1. B2 Ni1 O7 W1 [#1]: r2SCAN+U formation energy from the elements -2.18 eV per atom
2. Ba1 Cu3 La1 Sb4 Th1 [#24]: r2SCAN+rVV10 magnetic moment 0.00 μB/atom
3. Ag1 Sc1 Sn1 [#216]: SCAN formation energy from the elements -0.58 eV per atom
4. In1 Li1 Te4 Zn2 [#121]: HSE06 magnetic moment 0.00 μB/atom
5. ZnAl2SiN4 [I-4]: r2SCAN ρ 4.10 g/cm3, decomposition energy ΔE$_d$ (compound minus competing phases) 37 meV/atom, cohesive energy E$_c$ 5.32 eV per atom
6. Ba1 Bi3 I1 O4 Te1 [#31], (010) facet: r2SCAN surface energy 0.28 J m-2
7. ordered CdSn$_{0.5}$Ge$_{1.5}$Te$_2$Se [#160]: r2SCANh magnetic moment 0.00 μB/atom
8. Co1 Ga1 Ge1 [#216], (110) facet, non-spin-polarized: r2SCAN vacuum work function 4.70 eV
9. Ge1 Os1 Pa1 [#62]: r2SCAN calculated band gap E$_g$ 0.00 eV
10. C1 O3 Tb4 [#13]: r2SCAN (remark: 4f moments left out) magnetic moment 0.00 μB/atom
11. HfPtBi [F-43m]: Meep, on r2SCAN+rVV10 dense-line contrast of the mask 91.6 %, reticle-induced offset in best focus between two pitches 8.0 nm
12. Mg5CdS6 [C2/m]: r2SCAN ρ 3.26 g/cm3, decomposition energy ΔE$_d$ (compound minus competing phases) 26 meV/atom, cohesive energy E$_c$ 3.79 eV per atom
13. LiYMgWN4 [P21/c]: r2SCAN shear modulus 36 GPa, Young modulus 95 GPa
14. Cl1 Cu2 S1 [#160]: r2SCAN, from the optical spectrum plasma frequency of the Drude term 3.16 eV
15. La3ZnZrSe7 [P63]: r2SCAN atomic volume 26.8 Å³/atom
16. Ni3 Pd1 Zn4 [#123]: r2SCAN ρ$_{ph}$(300 K) along the best-conducting direction (r2SCAN) 4.01 μΩ-cm, ratio of the largest to the smallest principal resistivity calculated with r2SCAN 1.41, r2SCAN electron-phonon resistivity at 77 K in the Ziman approximation 0.83 μΩ-cm, phonon-limited temperature coefficient of resistivity α (r2SCAN, 300 K) 0.358 % per K, τ$_{Drude}$(300 K) 25.3 fs, plasma energy ħω_p (r2SCAN) 6.23 eV
17. Er1 Na1 O2 [#15]: r2SCAN formation energy from the elements -3.12 eV per atom
18. Al4 O9 Rh2 [#165], temperature: 300: r2SCAN c-axis lattice thermal conductivity at 300 K from the Boltzmann transport equation with r2SCAN 17.23 W/m-K
19. PtSbAs [P213]: r2SCAN ρ 10.61 g/cm3, decomposition energy ΔE$_d$ (compound minus competing phases) 19 meV/atom, cohesive energy E$_c$ 4.24 eV per atom
20. SrCdOS [P63mc]: r2SCAN compression modulus 64 GPa
21. Be1 Cu2 Lu1 Ni2 [#65]: phonons alone in r2SCAN, at 300 K electron MFP at 300 K from r²SCAN 10.8 nm
22. Er1 Hg2 Mg1 [#225]: LDA formation energy from the elements -0.59 eV per atom
23. Ti2Tc2C3 [C2/m], (201) surface: r2SCAN vacuum work function 4.28 eV
24. Ir1 Rh1 Se3 [#161], (11$\bar{2}$3) facet: r2SCAN+rVV10 (remark: may be polar) surface energy 1.26 J m-2